First-principles data

half-Heusler BiPdEr | PET-OMat-S (machine-learned potential) | formation energy -0.89 eV atom⁻¹
zirconium niobium vanadium nitride (ZrNb2VN4) (P2/m), in the ferromagnetic phase | GGA-PBEsol | formation energy -1.35 eV atom⁻¹
Pt2CuAl intermetallic (Pmmm) | r²SCAN | formation energy -0.74 eV atom⁻¹
TaPd7 (Fm-3m) | MS2 (remark: doubtful: it includes the strain energy of another functional's geometry) | formation energy -0.26 eV atom⁻¹
FeCo3Ag intermetallic (Cmcm) | r²SCAN (remark: doubtful: it includes the strain energy of another functional's geometry) | formation energy 0.25 eV atom⁻¹
silver cadmium aluminum telluride (AgCdAlTe3) (Cm) | HSE | formation energy -0.51 eV atom⁻¹
manganese iron nickel boride (MnFeNiB) (I-4) | GGA-PBE | formation energy -0.20 eV atom⁻¹
VZnHgGa intermetallic (I4/mmm) | GGA-PBEsol | formation energy 0.03 eV atom⁻¹
ordered In0.625Ga0.375P (C2/m) | GGA-PBEsol | formation energy -0.03 eV atom⁻¹
tantalum titanium carbide (TaTi2C) (Cmmm) | r²SCAN | formation energy -0.50 eV atom⁻¹
Tl2SnGeP4 (Fmm2) | r²SCAN | formation energy 0.15 eV atom⁻¹
ZrSi6C3Ge4 (Cm) | SevenNet-0 (machine-learned potential) (remark: doubtful: it relaxed to a cell whose proportions differ from the given one's by over 8%) | formation energy 0.00 eV atom⁻¹
magnesium cadmium zinc sulfide (Mg3Cd2ZnS6) (P-4m2) | HSE | formation energy -1.17 eV atom⁻¹
Y4Sc3GaO12 (P-1) | GGA-PBEsol | formation energy -3.46 eV atom⁻¹
CdHg4S2Se3 (Imm2) | GGA-PBEsol | formation energy -0.28 eV atom⁻¹
TiFePt2 (I4/mmm) | RPA@PBEsol (remark: doubtful: it includes the strain energy of another functional's geometry) | formation energy -0.76 eV atom⁻¹